DFT results

According to PBEsol+DMFT, TaTi2Si3C6 [P3m1] has a largest lasting moment of a d shell in the paramagnet of 0.130 μB, a largest instantaneous moment of a d shell of 1.478 μB and a mass enhancement of the quasiparticles of 1.050.

According to PBEsol+DMFT, TiZrS2Se2 [P3m1] has a largest lasting moment of a d shell in the paramagnet of 0.056 μB and a largest instantaneous moment of a d shell of 1.437 μB.

According to PBEsol+DMFT, TiYGe [P4/nmm] (constrained to the YZrGe lattice) has a largest lasting moment of a d shell in the paramagnet of 0.398 μB, a largest instantaneous moment of a d shell of 1.683 μB and a mass enhancement of the quasiparticles of 1.298.

According to PBEsol+DMFT, RuWTa2 [Fm-3m] has a largest lasting moment of a d shell in the paramagnet of 0.045 μB, a largest instantaneous moment of a d shell of 1.506 μB and a mass enhancement of the quasiparticles of 1.035.

According to PBEsol+DMFT, Ni2ZrSi2 [I4/mmm] has a largest lasting moment of a d shell in the paramagnet of 0.058 μB, a largest instantaneous moment of a d shell of 0.966 μB and a mass enhancement of the quasiparticles of 1.139.

At the PBEsol+DMFT level, WRu3N4 [Pmm2] shows a largest lasting moment of a d shell in the paramagnet of 0.183 μB, a largest instantaneous moment of a d shell of 1.595 μB and a mass enhancement of the quasiparticles of 1.185.

At the PBEsol+DMFT level, TaIrCoAl [R3m] (-1% biaxial strain in the (110) plane) shows a largest lasting moment of a d shell in the paramagnet of 1.605 μB and a largest instantaneous moment of a d shell of 1.889 μB.

At the PBEsol+DMFT level, Cu2HfTi3 [P4/mmm] (constrained to the Sc3HfCu2 lattice) shows a largest lasting moment of a d shell in the paramagnet of 0.893 μB, a largest instantaneous moment of a d shell of 1.843 μB and a mass enhancement of the quasiparticles of 1.590.

At the PBEsol+DMFT level, Cs2KMoBr3F3 [Fmm2] shows a largest lasting moment of a d shell in the paramagnet of 2.867 μB and a largest instantaneous moment of a d shell of 3.006 μB.

According to PBEsol+DMFT, Ti2Ta2CN3 [P3m1] (constrained to the Ta2W2CN3 lattice) has a largest lasting moment of a d shell in the paramagnet of 0.249 μB, a largest instantaneous moment of a d shell of 1.444 μB and a mass enhancement of the quasiparticles of 1.218.

At the PBEsol+DMFT level, NbW2CN2 [Imm2] shows a largest lasting moment of a d shell in the paramagnet of 0.000 μB, a largest instantaneous moment of a d shell of 1.597 μB and a mass enhancement of the quasiparticles of 1.013.

At the PBEsol+DMFT level, ZnCo4Sc [F-43m] (uniaxial strain ε = +4.5% along [111]) shows a largest lasting moment of a d shell in the paramagnet of 0.606 μB, a largest instantaneous moment of a d shell of 1.523 μB and a mass enhancement of the quasiparticles of 2.023.